Within hybrid DFT (HSE06), a (110) film of Sc₃GaO (about 13 Å thick (on the ordered crystal's own axes), with Y for the outermost Sc) is found to have a calculated E_gap of 0.00 eV.
δ-YH2 (Fm-3m) was studied in DFT (r2SCAN), where its calculated E_gap equals 0.00 eV.
Within DFT (r2SCAN), the (110) facet of lautite (CuAsS) (5.3 Å film) is found to have a calculated E_gap of 0.59 eV.
Within HSE12, Cs₂Hg₂Br₂ICl₃ (Pm) is found to have a calculated E_gap of 3.59 eV.
Within HISS, the (112̄0) facet of YScAl₂N₄ (R3m) (4.7 Å film) is found to have a calculated E_gap of 2.45 eV.
Within SCAN+rVV10, YHf₂Rh₃ (P4/mmm) is found to have a calculated E_gap of 0.00 eV.
Within DFT (r2SCAN), the (112̄0) facet of Mo₂Ru₄CuAl (R3̄m) (6.4 Å film) is found to have a calculated E_gap of 0.00 eV.
InGa₄PSb₄ (R3m) was studied in BLYP, where its calculated E_gap equals 0.00 eV.
Sc₃HfC₂Sb₂ (P3m1) was studied in hybrid DFT (HSE06), where its calculated E_gap equals 0.00 eV.
The (010) facet of Pb₃CdSeTe₃ (Amm2) (22.0 Å film) was studied in HISS (remark: doubtful: the cell's symmetry or starting geometry may have kept it from a lower structure), where its calculated E_gap equals 0.80 eV.
Within PBEsol+DMFT, the (010) facet of Ru₃Ga₂Al (Cmmm) (12.7 Å film) is found to have a calculated E_gap of 0.00 eV.
The (101̄0) facet of YPd₂Sb (P6₃/mmc) (11.7 Å film) was studied in HSE03, where its calculated E_gap equals 0.00 eV.
The (100) facet of Hf₂In₅ (P4/mbm) (5.1 Å film) was studied in hybrid DFT (HSE06), where its calculated E_gap equals 0.00 eV.
Within hybrid DFT (HSE06), a (11-20) film of LaAuCu₂ (about 9 Å thick (on the ordered crystal's own axes), with Pt for the outermost Au) is found to have a calculated E_gap of 0.00 eV.
Within hybrid DFT (HSE06), the (110) facet of chalcopyrite ZnSiSb₂ (8.5 Å film) is found to have a calculated E_gap of 0.58 eV.
Within hybrid DFT (HSE06), the (100) facet of Ba₂Cu₃O₅ (Cmmm) (5.9 Å film) is found to have a calculated E_gap of 0.00 eV.
Within hybrid DFT (HSE06), the (010) facet of NbW (Cmmm) (6.8 Å film) is found to have a calculated E_gap of 0.00 eV.
Within MVS, the (001) surface of ZnInGa (C2/m) (17.9 Å film) is found to have a calculated E_gap of 0.00 eV.
The (100) facet of AgCl (P4₂/mnm) (14.1 Å film) was studied in hybrid DFT (HSE06), where its calculated E_gap equals 2.46 eV. Experimentally, bulk AgCl (phase not stated) has a band gap of 3.3 eV (single crystal, 4.2 K, indirect).
The (110) facet of Ti₂TaMn (P4/mmm) (4.2 Å film) was studied in optB88-vdW, where its calculated E_gap equals 0.00 eV.
The (101̄0) facet of YNi₂In (P6₃/mmc) (3.8 Å film) was studied in HSE12s, where its calculated E_gap equals 0.00 eV.
Zr2Ni4ZnAl (P-3m1) was studied in HISS, where its calculated E_gap equals 0.00 eV.
Within HSE03, the (010) facet of Hg₂ZnSeTe₂ (Cm) (6.6 Å film) is found to have a calculated E_gap of 1.60 eV.
A sheet of InBiS (C2/m) (2 layers) was studied in rVV10, where its calculated E_gap equals 0.59 eV.